At the LAK on r2SCAN geometries level, Se-doped cubic BN (F-43m) with 3.12% of the N sites substituted (2.7×10²¹ cm⁻³) (without spin-orbit coupling, periodic arrangement of neutral dopant atoms, undoped bulk r2SCAN cell dimensions) (remark: the same calculation in HSE06 missed its lab check) shows an optical mass for the same number of electrons added to the frozen bands of the undoped host of 0.450 m_e and an unscreened ħω_p (undoped host, rigid bands, same electron concentration) of 2.85 eV.
According to r2SCAN ΔSCF on r2SCAN+rVV10 geometries, a surface Si atom (bonded to 3 Co and 3 Si, and to Br of the adsorbate; 0.1 Å below the adsorbate-free surface's top heavy atom; one of 2 alike) beside reacted SiBr4 (split into Br2Si (on Co and Si) and 2 × Br (on Co and Si)) on clean Si-Co-Si trilayer-terminated CoSi2(111) (adsorbed at a surface density of 0.91 × 10¹⁴ per cm²) (remark: its lab check passed, but had no case like this; other products may be lower) has a Si 2p3/2 binding energy (referenced to the Fermi level, calibrated to one measured line) of 99.38 eV, a XPS chemical shift of Si 2p3/2 from the substrate component of -0.01 eV, an initial-state contribution to the Si 2p3/2 core-level shift relative to the substrate peak of 0.14 eV and a Si 2p3/2 final-state shift vs. the substrate line of -0.15 eV.
At the PBEsol on HSE06 geometries level, In on Al's site (charge 0; 5.1 Å into the amorphous Al2O3 from the interface; nearest its centre are In at 0.0 Å, O at 2.0 Å and O at 2.0 Å) in a stack of a-Al2O3/a-InGaZnO4 stack (remark: atoms' shifts narrowly missed their lab check; one small model of the interface) shows an initial-state ΔBE(O 1s) due to the defect (single atom, 3rd highest ΔBE of 3 site types 2.0 Å from defect center) of 0.05 eV, an initial-state ΔBE(O 1s) due to the defect (single atom, 2nd highest ΔBE of 3 site types 2.0 Å from defect center) of 0.20 eV, a defect-induced initial-state O 1s binding-energy shift for one atom 2.0 Å from the defect center (highest value among 3 site types at that distance) of 0.26 eV, a defect-induced O 1s core-level binding energy shift (initial-state approximation, single atom at 2.1 Å from the defect centre, lower-valued of 2 groups there) of 0.37 eV, an initial-state O 1s BE shift due to the defect for the atom with the higher of 2 distinct values 2.1 Å from its center of 0.75 eV and an initial-state Al 2p XPS shift produced by the defect at a single atomic site 2.8 Å from its center of 0.11 eV.
According to RPBE-D3//r2SCAN+rVV10, H2O2 adsorbed on bare GaN(10-10) (coverage 1.01 per nm², intact) (remark: not checked against measurements; at best metastable, as a reacted form is lower in r2SCAN+rVV10) has an adsorption energy (negative if bound) of -1.13 eV.
According to harmonic transition-state theory on RPBE//rev-vdW-DF2, the reaction Al(dmap)Cl* → Al(dmap)* + Cl* on Al/Cu-terminated θ-CuAl2(101) (dmap: 1-dimethylamino-2-propoxide) has a log₁₀ of the forward rate constant k_f (s⁻¹) at 200 °C of 6.4, a log₁₀ of the forward rate constant k_f (s⁻¹) at 300 °C of 7.5, a log₁₀ of the forward rate constant k_f (s⁻¹) at 400 °C of 8.3 and a base-10 logarithm of the per-site reverse rate constant in s⁻¹ at 300 °C and unit coverages of 9.3.
According to PBEsol ΔSCF on r2SCAN+rVV10 geometries, an N atom (in C2H6N; bonded to 2 C, and to Ga of the surface) of the adsorbed product of the step Ti(NMe2)4 → Ti(NMe2)3* + NMe2* on clean (110)-oriented GaAs surface (adsorbed at a surface density of 0.74 × 10¹⁴ per cm²) (remark: its lab check passed, but had no case like this; the product may have lower forms) has a N 1s binding energy (referenced to the vacuum level of the adsorbate-free surface, calibrated to one measured line) of 402.40 eV.
According to G0W0@ωB97X-D3(BJ)//ωB97X-D3(BJ), gaseous AlH2Me (name: dihydrido(methyl)aluminium) has an electron binding energy of occupied level 1, numbered downward from the highest with degenerate levels taken together of 10.8 eV.
At the HSE06 on r2SCAN geometries level, Zn2SnO4 (P4122) with 12.5% of the Sn sites occupied by Si (1.5×10²¹ cm⁻³) (without spin-orbit coupling, periodic arrangement of neutral dopant atoms, undoped bulk r2SCAN cell dimensions) (remark: not checked against measurements) shows an rms electron–defect scattering matrix element of the dopant multiplied by supercell volume Ω, for q = 0.81 Å⁻¹ at 1.69 eV from the conduction band edge of 44 eV Å³.